Simulation summary

HSE06 on r²SCAN geometries gives an In atom (with a share of the trapped electrons; neighbours O at 2.10, 2.21, 2.22 and 2.64 Å; nearest metal Zn at 2.60 Å; 1.75 Å from the defect) at an O vacancy with one H 3.1 Å away (charge -1; as H on metal; the missing O was bonded to 2 Ga and 1 Zn; the metals nearest to the vacant site are In at 1.8 Å, Zn at 2.1 Å, Ga at 2.7 Å, In at 3.0 Å and Ga at 3.1 Å) in amorphous In-Ga-Zn oxide (In:Ga:Zn = 1:1:2) (remark: such values missed their lab check, which had only other elements; a learned potential made the glass; it may ionize in a larger cell; metals trap two of the electrons, and in HSE06 such forms are almost never as stable as charge +1; the sign means little, as η is near 1) a quadrupole coupling constant C_Q of ¹¹⁵In of -331 MHz and a η (EFG) of 0.93.

DD-PBE0 on HSE06 geometries gives the complex formed by an As-for-N substitution and a Mn-for-Ga substitution in GaN (charge 0, spin 2, about C3v symmetry, nucleus: Ga with 3 N at 1.93 to 1.94 Å and 1 As at 2.30 Å, 3.86 Å from the atom with the most spin, mean of 3 alike) an e²qQ/h for ⁶⁹Ga of 8.46 MHz and a Voronoi atomic spin population ρ of 0.003 electrons.

G0W0@ωB97X-D3(BJ)//ωB97X-D3(BJ) gives gaseous SiHMe(OEt)2 (name: diethoxy(methyl)silane (DEMS)) an E_B of occupied level 1 (numbered from the HOMO, degenerate levels grouped) of 10.6 eV, an E_B of occupied level 2 (numbered from the HOMO, degenerate levels grouped) of 10.8 eV, an E_B of occupied level 3 (numbered from the HOMO, degenerate levels grouped) of 11.9 eV, an E_B of occupied level 4 (numbered from the HOMO, degenerate levels grouped) of 12.1 eV, an E_B of occupied level 5 (numbered from the HOMO, degenerate levels grouped) of 13.0 eV and an E_B of occupied level 6 (numbered from the HOMO, degenerate levels grouped) of 13.6 eV.

ωB97M-V with measured sublimation enthalpies and rev-vdW-DF2's formation energy of the solid gives the reaction Co(acac)2(g) + 5 SiH2Cl2(g) → CoSi2(s) + 3 SiCl2(g) + 3 C2H2(g) + 4 CO(g) + 7 H2(g) + 4 HCl(g) (acac: acetylacetonate) (remark: this method missed its lab check) a heat of reaction at 298 K (ΔH) of 16.71 eV.

r²SCAN+rVV10 with HSE06 band edges + a hydrogenic model with r²SCAN's band mass gives a H-for-Se substitution in rock salt PbSe (Fm3̄m) (under the most favourable growth conditions for the dopant, Δμ_H = -0.71 eV and Δμ_Se = -1.33 eV relative to the elemental phases) (remark: not checked against measurements) a formation energy E_f of the defect with charge 0 for a Fermi level at the top of the valence band of 2.18 eV.

HSE06 on r²SCAN geometries predicts that boron-doped diamond (Fd-3m, 0.781% of C sites substituted, 1.4×10²¹ cm⁻³) (periodic dopants in the neutral charge state, lattice vectors of the r2SCAN-relaxed undoped host, spin-orbit effects omitted) (remark: this method missed its lab check) has a hole optical effective mass of 0.506 m0 and a Drude plasma frequency of 1.94 eV.

r²SCAN+rVV10 predicts that the band of the rock of CH3 bonded to C (mixed with the wag of CH2 bonded to C and Si; one mode per cell) at the reacting site after the step O-H* + Si(nPr)(OMe)3 → O-Si(nPr)(OMe)2* + MeOH on α-cristobalite SiO2(101) with 4.9 single silanols per nm² (1.6 nm² cell) (remark: not checked against measurements; the product may have lower forms) has an infrared band strength per cell for out-of-plane polarisation of 1.1 km/mol.

r²SCAN+rVV10 gives the reaction C=C + NH3 → C(NH2)-CH of one molecule with one C=C bond in amorphous C₉₆H₅₄ (a-C:H, [H] = 36 at.%) (at one 1.36 Å bond picked for a low transition state, with the attacked C bonded to 3 C, and the double bond's other C to 3 C at angles of 117° and 124° to the bond, with the molecule beside it, before it reacts) (remark: the glass is a bond-switching model) a Bader charge on C at the site of attack of -0.06 e, a Bader charge of the double bond's other C of 0.01 e, a partial charge (Bader) on the molecule's N of -1.19 e and a partial charge (Bader) on the transferred H of 0.41 e.

DD-r²SCAN predicts that the complex formed by a Ga-for-Al substitution and a S-for-N substitution in AlN (global-minimum configuration found for each charge state) (remark: not checked against measurements) has a V_rel (q = +1, E_F = VBM) of 13.7 Å3, a relaxation volume for q = +1, E_F at the CBM of 20.7 Å3, a slope of defect formation energy vs. (001) biaxial tensile strain, charge state +1, Fermi level at VBM of -171 meV/%, a strain derivative of the defect formation energy for uniaxial stress along [100] (tensile strain positive), charge state +1, E_F at the VBM, minimum over defect orientations of -65 meV/% and a maximum strain derivative of the defect formation energy over orientations, uniaxial tension along [100], charge state +1, Fermi level at the VBM of -59 meV/%.

r²SCAN+rVV10 gives Sn(NMe2)4 adsorbed on fluorinated rutile SnO2(110), with 4.7 terminal F and 4.7 bridging F per nm² (molecular adsorption, coverage 0.78 nm⁻²) (remark: the gap nearly closes, so it's sensitive to the cell and method; at best metastable, as a reacted form is lower in r2SCAN+rVV10) an adsorbate net charge from Bader analysis of 1.00 e, an adsorbate-induced shift of the vacuum level of -3.29 eV and a size of the Hirshfeld-partitioned spin moment on the adsorbed species of 0.97 μ_B.

DFT-PBEsol gives Mg segregant at the Al-terminated Ir(111)/α-Al₂O₃(0001) coincidence interface (Γ = 1/0.77 atoms/nm², 3:1 interface supercell, twisted by 30°, Al₂O₃ lattice strained -1.1% and -1.1%) (remark: not checked against measurements; an idealized interface, with no sites tried inside the Al2O3; the cell's two interfaces act on each other across the thin layer) a solute segregation energy to the lowest-energy site from a substitutional site in bulk Ir (negative if bound) of -0.48 eV.

RPBE on r²SCAN geometries predicts that interstitial Cr (Crᵢ) diffusion in MoSi₂ (I4/mmm) (remark: not checked against measurements; may not be converged with the cell's size) has a solution energy at the highest saddle point, relative to bulk Cr of 6.60 eV.

HSE06 on r²SCAN geometries gives a Ga atom (bonded to 5 O; 3.36 Å from the defect) (the higher in coupling of 2 such) at an O vacancy holding one H (charge -1; as H on metal; the missing O was bonded to 2 In and 2 Ga; nearest metals In at 1.8 Å, Ga at 2.0 Å, In at 2.1 Å, Ga at 2.5 Å and Ga at 3.7 Å) in a-InGaO (In:Ga = 1:2) (remark: such values missed their lab check; a learned potential made the glass; metals trap two of the electrons, and in HSE06 such forms are almost never as stable as charge +1) a ⁷¹Ga quadrupole coupling constant (C_Q) of -10.3 MHz.

r²SCAN+rVV10 + spin-orbit coupling predicts that the Au adatom defect in free-standing monolayer MoSi₂N₄ (remark: such values missed their lab check) has a trap level E_t − E_v (+/0) of -0.19 eV, a trap depth E_c − E_t (+/0) of 2.09 eV, a (+1/0) transition level referenced to vacuum of -5.66 eV, a trap level E_t − E_v (0/-) of 1.07 eV, a trap depth E_c − E_t (0/-) of 0.83 eV and a (0/-1) transition level referenced to vacuum of -4.40 eV.

BEEF-vdW on rev-vdW-DF2 geometries predicts that an ordered monolayer of the alkyne C8H6 (R-C≡CH → RCC* + ½ H2, R = phenyl) on clean Co(0001) single-crystal surface (packing density 4.76 molecules/nm², 2 per supercell) (remark: not checked against measurements; uncertain by about 0.2 μB) has a coating-induced spin moment change of the ferromagnetic slab of -1.5 μB per molecule.

ωB97X-D3(BJ) gives the gas-phase reaction of CuI with (CH₃)₃CNH₂ giving Cu((CH₃)₃CNH) and HI a d(Cu-I) for the reacting bond of reactant 1 of 2.37 Å, a Cu-I Mayer BO (reacting bond, reactant 1) of 1.04, a Cu partial charge in the first reactant (Hirshfeld scheme) of 0.36 e, a second reactant's reacting H–N bond length of 1.02 Å and a Mayer bond order of the reacting H-N bond in the second reactant of 0.99.

ωB97X-D3(BJ) gives the gas-phase protonolysis TS for SiH₃N(CH₃)₂ + (CH₃)₃CNH₂ → SiH₃NHC(CH₃)₃ + HN(CH₃)₂ (reaction path with 2S+1 = 1) a r_Si–N (breaking bond) of 1.90 Å, a Si–N Mayer BO (bond being broken) of 0.73, a r_H–N (breaking bond) of 1.37 Å, a H–N Mayer BO (bond being broken) of 0.42, a Si-N distance (forming bond) of 2.03 Å and a Mayer bond order (MBO) of the Si–N bond being formed of 0.63.

DFT-r2SCAN gives a Ge•(Si₂Ge) dangling bond near the relaxed Si₀.₂₅Ge₀.₇₅(001)/SiO₂ boundary (1.4 Å into the Si0.25Ge0.75 from interface 1, total charge 0, reaction: Ge• + NH3 → Ge-NH2 + H) (remark: one path at one site in one model; the released atom ends up bonded, not free; an end point may not be fully relaxed; the path dips below its start; the products have a lower arrangement; only H's modes are counted; not checked against measurements) a zero-point vibrational energy (ZPVE) correction to the forward barrier height, with H of -0.235 eV, a ZPE correction to E_a,fwd with D in place of H of -0.167 eV, a ZPVE correction to the reverse reaction barrier with H of -0.093 eV, a ΔZPE‡_rev (D) of -0.066 eV, a zero-point energy correction to the reaction energy, with hydrogen of -0.143 eV and a reaction-energy shift from zero-point motion for ²H of -0.101 eV.

PBE0-D3(BJ)//ωB97X-D3(BJ) gives the pre-reaction complex of the gas-phase ligand exchange Hf(CH₃)₂I₂ + Al(CH₃)₃ → Hf(CH₃)₃I + Al(CH₃)₂I (calculated as a singlet) (remark: not checked against measurements) a 298 K enthalpy referenced to the isolated reactants of -76.3 kJ/mol.

HSE06 on r²SCAN+rVV10 geometries predicts that an antiparallel bilayer of H-WTe2 on PtS2 in AbC BaB stacking (stacking listed bottom to top, anions in uppercase, layers strained to a common in-plane lattice constant) (remark: not checked against measurements) has a valence band edge E_v(K) relative to the vacuum above the top surface of -4.988 eV, a layer-resolved VBM weight (layer 1, numbered bottom to top) of 1 %, a layer-resolved VBM weight (layer 2, numbered bottom to top) of 99 %, a CBM with respect to the top-surface vacuum level (at 0.46 of the distance from Γ to M) of -4.221 eV, a proportion of the conduction-band-edge state localised in layer 1 from the bottom of 94 % and a proportion of the conduction-band-edge state localised in layer 2 from the bottom of 6 %.

LAK on r²SCAN geometries gives an O atom (bonded to 2 In and 1 Zn; 3.16 Å from the defect) at an O vacancy holding one H (charge +1; as H on metal; the missing O was bonded to 2 In and 2 Zn; nearest metals Zn at 1.8 Å, Zn at 2.0 Å, In at 2.1 Å, In at 3.0 Å and In at 3.7 Å) in a-InZnO (In:Zn = 2:1) (remark: such values missed their lab check; a learned potential made the glass; includes a lasting rearrangement of the glass) a ¹⁷O NMR quadrupolar coupling parameter C_Q of 4.15 MHz.

DFT-r2SCAN predicts that an O atom (bonded to 1 In and 3 Zn; 3.14 Å from the defect) at an O vacancy (charge 0; the missing O was bonded to 3 In and 1 Zn; nearest metals Zn at 1.6 Å, In at 2.0 Å, In at 2.0 Å, In at 2.9 Å and In at 3.1 Å) in a-InZnO (In:Zn = 1:1) (remark: not checked against measurements; a learned potential made the glass; with the core hole its sign may differ) has an O 1s XPS binding energy shift (initial-state approximation) referenced to the mean of all O sites in the defect-free film of 0.69 eV and a change in the atom's initial-state O 1s binding energy on introducing the defect of -0.06 eV.

ωB97M-V/SMD//B3LYP-D4 with no outer waters and a literature proton hydration energy gives the acid dissociation [La(HO₂)₂(H₂O)₅]⁺(aq) ⇌ [La(HO₂)₂(OH)(H₂O)₃](aq) + H₂O + H⁺(aq) (ligand, in any protonation state: peroxide) (remark: this method missed its lab check; the method's mean absolute error on like measurements is 4.1 log units) an acidity constant pK_a at 25 °C of 13.0 and a standard Gibbs free energy change for the reaction at 25 °C of 74.4 kJ/mol.

DFT-HSE06 gives the complex formed by an Ag-for-Zn substitution and a N-for-O substitution in ZnO (charge -1, spin 1/2, about C3v symmetry, nucleus: Zn with 4 O at 1.97 to 2.01 Å, 2.96 Å from the atom with the most spin) (remark: the isotropic part lacks core polarization) a ⁶⁷Zn Fermi contact parameter a of -2.42 MHz and an axial component (A∥ − A_iso)/2 of the ⁶⁷Zn hyperfine tensor of 0.31 MHz.

r²SCAN ΔSCF gives the complex formed by a Sc-for-Mg substitution and a H interstitial defect in MgO (charge 0, atom: Sc with 1 H at 1.72 Å and 6 O at 2.17 to 2.19 Å, part of the defect) (remark: such values missed their lab check, which had only other elements) a Sc 2p binding energy minus that of scandium substituting for magnesium in charge state +1 of -1.52 eV, an initial-state Sc 2p binding-energy shift with respect to the Sc_Mg defect with charge +1 of -1.11 eV and a Sc 2p XPS shift due to final-state effects (referenced to scandium substituting for magnesium in the +1 charge state) of -0.41 eV.

r²SCAN+rVV10 gives the band of the umbrella of SiH3 bonded to Si (2 modes per cell) at the reacting site after the step Si2H6(g) → SiH3* + SiH3* (at two neighbouring top atoms (bare Si and bare Si)) on otherwise H-terminated Si(111) (simulation cell of 1.2 nm²) (remark: not checked against measurements; the product may have lower forms) an infrared band strength per cell for out-of-plane polarisation of 180 km/mol.

LDA on r²SCAN+rVV10 geometries gives a substrate-free ZrO₂ film 6 cation layers thick, cut parallel to the (001) plane of the monoclinic P21/c crystal (bare 2×1 supercell of 54 Å² with 1 Sn substituting for Zr, dopants in the surface cation layer) (remark: not checked against measurements) a solution energy (taking up rutile SnO2 and giving off monoclinic ZrO2) of 0.179 eV per Sn and a dopant-induced shift in the vacuum-level step ΔE_vac (dopant side minus far side) of 0.26 eV.

DFT-r2SCAN gives interstitial H atom in the vicinity of the a-Al₂O₃/a-Si₃N₄ interface (z = 2.3 Å into a-Si₃N₄ (z = 0 at interface 2), nearest bonded atoms 1 N at q = +1, 1 Al and 1 Si at q = -1) (remark: one site in one model; one charge is only metastable; the H stays a proton, with its electrons on the stack's own atoms; its depth differs with its charge; the same calculation in HSE06 missed its lab check) a thermodynamic charge-state transition energy (0/-1) measured from the valence band top of amorphous Si₃N₄ of -0.47 eV.

DFT-HSE06 gives Cd on Al's site in alpha-Al2O3 (R-3c) (charge +1, spin 1, about C3 symmetry, nucleus: Al with 6 O at 1.84 to 2.01 Å, 2.01 Å from the atom with the most spin) (remark: the isotropic part lacks core polarization) a ²⁷Al Fermi contact coupling A_iso of -6.15 MHz and a ²⁷Al dipolar hyperfine coupling b (A_∥ = a_iso + 2b) of 0.17 MHz.

DFT-PBEsol predicts that an isolated Ru adatom on Pt(111) covered with 0.25 ML of C (remark: not checked against measurements; the added element's arrangement is assumed) has a minimum activation energy for surface diffusion by hopping of 1.613 eV.

DFT-HSE06 gives Ir on Zr's site in monoclinic ZrO2 (P21/c) (charge -2, spin 1/2, about C1 symmetry, nucleus: Zr with 7 O at 2.05 to 2.22 Å, 3.58 Å from the atom with the most spin) (remark: this charge is never the stable one) a Voronoi atomic spin population ρ of 0.002 electrons, a s-orbital spin population in the atom's PAW sphere of 0.001 electrons and a d-projected spin magnetization within the atom's PAW sphere of 0.001 electrons.

RPBE on rescaled r²SCAN geometries predicts that a freestanding 0.52-nm-thick (0001)-oriented thin film of Pd₂Al₃ (P3̄m1) (atomic layers: 5, termination: Al on Pd (both faces), unrelaxed first interlayer spacing: 1.02 Å, temperature: 300 K, current direction: [112̄0]) (remark: not checked against measurements) has a Sharvin conductance per width G_Sh/W at a Fermi-level offset of -0.2 eV of 5.79 G₀/nm, a Sharvin conductance per width G_Sh/W at a Fermi-level offset of -0.1 eV of 5.38 G₀/nm, a Sharvin conductance per width G_Sh/W at a Fermi-level offset of +0.1 eV of 4.09 G₀/nm and a Sharvin conductance per width G_Sh/W at a Fermi-level offset of +0.2 eV of 4.56 G₀/nm.